Simulation summary

ordered CuGa0.5Al0.5SeS (#5) was studied in DFT-r2SCAN, where its modulus of elasticity in shear equals 35 GPa and its Young modulus equals 91 GPa.
In the lab, CSi (hexagonal, P63mc) shows a density of 3.17 g/cm³ (single crystal, specific gravity). In the lab, CSi (phase not stated) shows a cohesive energy of 6.34 eV per atom (bulk 3D crystal). Within DFT-r2SCAN, CSi (#187) is found to have a calculated density of 3.16 g/cm³, an energy above the lowest-energy combination of other phases of 143 meV/atom and a cohesive energy of 6.29 eV per atom.
Within DFT-r2SCAN, Li4MgGe2Se7 (Cc) is found to have an atomic volume of 24.1 Å3/atom.
Si6C6H7 (Cc) was studied in DFT-r2SCAN, where its E_f equals -0.20 eV per atom.
Na8Bi7SbO24 (R3) was studied in the study of doping limits (r2SCAN, against HSE06's band edges), where its n-type doping limit (E_CBM − E_F) equals -1.11 eV.
Within HSE06+D3, As2Cs8Se9 (#2) is found to have an atomic volume of 37.0 Å3/atom.
Within DFT-r2SCAN, the neutral V_O defect in Ir3O8Rb2 (#12) is found to have a ΔM_tot per vacancy of 0.00 μ_B.
AuCu3-type In3Y (#221) was studied in DFT-r2SCAN, where its magnetic moment equals 0.00 μ_B/atom.
Within DFT-r2SCAN, Cu5Sn4 (P21/c) is found to have a calculated density of 8.38 g/cm³, an energy above the lowest-energy combination of other phases of 23 meV/atom, a cohesive energy of 3.59 eV per atom and a total DOS at the Fermi energy of 0.32 per eV per atom.
Within DFT-r2SCAN, HfO3Tl2 (#216) is found to have a K_0 of 24 GPa.
Ge4N7SrTl (#159) (no spin) was studied in DFT-r2SCAN, where its E_f equals -0.16 eV per atom.
Within DFT-r2SCAN, the (100) surface of Ir5Si4 (P21/m) is found to have a work function φ of 5.09 eV.